Calculated properties

AlGa2N3 (space group P3m1, No. 156), -2% equibiaxial strain in (0001) by PET-OMat-S (machine-learned potential) → energy relative to the unstrained structure 12.47 meV/atom, average in-plane normal stress (+ tensile, − compressive) -9.102 GPa
Ni6TiHf4Mg (space group Imm2, No. 44), -1% equibiaxial strain in (001) by CHGNet 0.3.0 (machine-learned potential) → energy relative to the unstrained structure 1.066 meV/atom, average in-plane normal stress (+ tensile, − compressive) -1.050 GPa
AlPtLaGe (space group Cmcm, No. 63), under uniaxial strain of +1% in the [010] direction by MACE-MPA-0 (machine-learned potential) → energy relative to the unstrained structure 0.547 meV/atom, uniaxial stress (tension positive) 0.818 GPa
Mg4SiGeO8 (space group F-43m, No. 216), +0.75% equibiaxial strain in (001) by PET-OMAD-S (machine-learned potential) → energy relative to the unstrained structure 1.034 meV/atom, average in-plane normal stress (+ tensile, − compressive) 2.252 GPa